Compound & Symmetry & observed & Theory & Remark & Formation energy [eV/atom] \\
\hline
cubic intermetallic TiRu7 & Fm-3m & - & MACE-MPA-0 (machine-learned potential) & - & -0.03 \\
orthorhombic BeCd3Se2Te2 & Fmm2 & - & MACE-MPA-0 (machine-learned potential) & - & -0.52 \\
triclinic LiCuGa2Se3S & P1 & - & SevenNet-0 (machine-learned potential) & - & -0.72 \\
AgCu2Sn & Amm2 & - & DFT-PBEsol & - & 0.03 \\
trigonal Li2RhO2F & P-3m1 & - & DFT (r2SCAN) & - & -2.04 \\
trigonal HfSi2C3 & P3m1 & - & MACE-MPA-0 (machine-learned potential) & - & -0.13 \\
tetragonal TaVSi2As2 & P4mm & - & optB88-vdW & - & -0.37 \\
SrMgO4 & C2 & - & DFT (r2SCAN) & - & -1.82 \\
rhombohedral Na2Li2CaP2 (sodium lithium calcium phosphide) & R-3m & - & PET-MAD-S 1.6 (machine-learned potential) & - & -0.83 \\
tetragonal GeSe & I4/m & GeSe (Pnma): formation enthalpy -50.3 kJ/mol, or -0.26066 eV/atom (298.15 K) & DFT (LDA) & - & -0.10 \\
rhombohedral LaAuSeTe & R-3m & - & optB88-vdW & doubtful: it includes the strain energy of another functional's geometry & -1.16 \\
trigonal In3Al3Sb2As4 & P3m1 & - & PBEsol+D3(BJ)+SOC & doubtful: it includes the strain energy of another functional's geometry & -0.12 \\
LaCoSi3 & I4mm & - & MS1 & doubtful: it includes the strain energy of another functional's geometry & -0.53 \\
Sr2PtO4 & Cmmm & - & DFT (r2SCAN) & - & -2.06 \\
hexagonal intermetallic Ti4Ni3 & P6/mmm & - & BLYP & doubtful: it includes the strain energy of another functional's geometry & -0.33 \\
trigonal Cs3Ta2BiO9 (cesium tantalum bismuth oxide) & P-3m1 & - & optB88-vdW & doubtful: it includes the strain energy of another functional's geometry & -2.23 \\
BaSr2SnO & P4/mmm & - & DFT-PBEsol & - & -1.53 \\
monoclinic ZrWO4 (zirconium tungsten oxide) & Pc & - & DFT (r2SCAN) & - & -2.70 \\
Bi2STeCl2 & P3m1 & - & rVV10 & - & -0.73 \\
rhombohedral Y3C2 (yttrium carbide) & R-3m & - & DFT (LDA) & - & -0.34 \\
monoclinic Ga2ZnSnN4 (gallium zinc tin nitride) & Pm & - & WC & doubtful: it includes the strain energy of another functional's geometry & -0.24 \\
Li2BaCaAs2 & P-3m1 & - & RPA@r2SCAN & - & -1.17 \\
β-RbCuC2 & - & - & SG4 & - & 0.43 \\
trigonal InAl3NAs3 & P3m1 & - & DFT (LDA) & - & -0.25 \\